DFT results

Crystal  Space group  Theory  Result
orthorhombic Ti5Si2As2  Cmce  r2SCAN  electron occupation of the 3d subshell per titanium atom 3.0; normalized first moment of the occupied Ti 3d projected density of states about EF -2.05 eV; electron occupation of the 3p subshell per silicon atom 3.1; normalized first moment of the occupied Si 3p projected density of states about EF -3.55 eV; electron occupation of the 4s subshell per arsenic atom 1.6; normalized first moment of the occupied As 4s projected density of states about EF -11.83 eV
monoclinic KAgCl4  C2/c  r²SCAN+rVV10 shifted to the HSE06 gap  long-wavelength refractive index 2.24; ε∞ 5.02; RI at 589 nm 3.19; optical birefringence (λ → ∞) 0.192; double refraction for 589 nm light 0.769; direct-transition absorption onset at α = 1 × 10⁴ cm⁻¹ 2.16 eV
orthorhombic K2AgSrCl5  Cmc2_1  r²SCAN+rVV10  average net Bader charge per K atom 0.86 e; average net Bader charge per Ag atom 0.54 e; average net Bader charge per Sr atom 1.61 e; average net Bader charge per Cl atom -0.78 e
rhombohedral Y3Rh2Ir7  R-3m  r2SCAN  unscreened plasma frequency 3.32 eV; Fermi velocity vF (rms) 2.86 ×10⁵ m/s; ρ0λ product 13.9 ×10⁻¹⁶ Ω m²; minimum plasma energy ħω_p 3.27 eV; largest principal plasma frequency 3.34 eV; ρλ product along the best axis 13.8 ×10⁻¹⁶ Ω m²
SrMg11Ni  C2/m  r2SCAN  interband contribution to ε2 at 0.5 eV 123; interband contribution to ε2 at 0.75 eV 63; interband contribution to ε2 at 1 eV 39; interband contribution to ε2 at 1.25 eV 34; interband contribution to ε2 at 1.5 eV 28; interband contribution to ε2 at 2 eV 16
monoclinic SrRhBi  P2_1/c  r²SCAN+rVV10  unscreened Drude plasma energy 1.98 eV; minimum unscreened plasma energy over polarizations 1.45 eV; lowest plasmon frequency 11.46 eV; solar absorptance of an opaque sample 51 %; T_vis of a 10 nm film 34 %; width of the energy range where the principal components of Re ε differ in sign 0.00 eV
Sc4PdAg2Al  R-3m  r2SCAN  mean atoms-in-molecules (AIM) basin volume for Sc 11.9 Å^3; mean atoms-in-molecules (AIM) basin volume for Pd 28.6 Å^3; mean atoms-in-molecules (AIM) basin volume for Ag 26.6 Å^3; mean atoms-in-molecules (AIM) basin volume for Al 25.1 Å^3
hexagonal Cs4RbNaAs2  P-6m2  r²SCAN+rVV10  energy spacing of the two uppermost valence bands 0.22 eV